Computed values

Compound; Symmetry; Functional; Theoretical smallest direct band-gap energy E_g,dir [eV]
AcHO; R-3m, #166; DFT-HSE06; 4.85